DFT results

According to MACE-MPA-0 (machine-learned potential), a Bi_Sn center in Cs4Au7Sn2 (R-3m) (1 in every 4 substituted) has a substitution energy E_sub of 0.2 eV.
At the PBE+rVV10L level, Ca2HfRuO6 (I4/m) shows an E_form of -2.6 eV atom⁻¹.
At the DFT-PBE level, Ta3Se4 (C2/m) shows a theoretical bandgap energy of 0.0 eV.
According to DFT-PBE, a Ti_V center (site 1 of 2) in Ta2NbVC2 (P3m1) (16.7% Ti-doped) has a unit cell dimension a of 3.083 angstrom, a cell parameter along the c axis of 19.49 angstrom, a mean distance between the dopant and its 3 nearest neighbours of 2.145 angstrom and a relative change in volume per atom of 0.537 %.
According to DFT-PBE, a Si_C center (6-fold site) in Ti4C3 (R-3m) (1 in every 12 substituted) has a unit cell dimension a of 3.585 angstrom, a cell parameter along the c axis of 24.94 angstrom, a mean distance between the dopant and its 6 nearest neighbours of 2.494 angstrom and a relative change in volume per atom of 4.056 %.
According to rSCAN, SnGe (Iba2) has a DOS near EF (about ±0.4 eV) of 0.201 states/eV per atom.
According to DFT-PBE, the (101) surface of rutile GeO2 (P42/mnm) (9.7 Å film) has an electron affinity (EA) of 5.6 eV.
At the PW91 level, Pb4SnSe4Te (R3m) (remark: doubtful: it includes the strain energy of another functional's geometry) shows an E_form of -0.5 eV atom⁻¹.
According to PBE+D3(BJ), a neutral F vacancy (2-fold site) in MgHgF4 (Cmmm) (under -0.8% of biaxial strain in the (100) plane ({110} on the underlying tetragonal axes), 24-atom cell, from the pure elements) (remark: doubtful: it includes the strain energy of another functional's geometry) has a formation enthalpy of 3.7 eV.
According to DFT-PBEsol, K4Na4O2ICl3 (Amm2) (remark: doubtful: it relaxed to a cell whose proportions differ from the given one's by over 8%) has a hole effective mass (harmonic mean over directions) of 1.497 m_0 and a K2Na2OI2–K2Na2OCl2 mixing energy (I4/mmm endmembers as reference) of 9.659 meV atom⁻¹.
At the DFT-PBEsol level, the (010) face of ferroelectric sodium nitrite (13.7 Å thin film) shows a VBM depth below vacuum of 6.2 eV.
At the SevenNet-l3i5 (machine-learned potential) level, a Si_Ge[0] center (site 2 of 2) in Ge2SiN4 (Cc) (vs. pure elements, 28 atoms/cell) shows a formation enthalpy of -2.4 eV.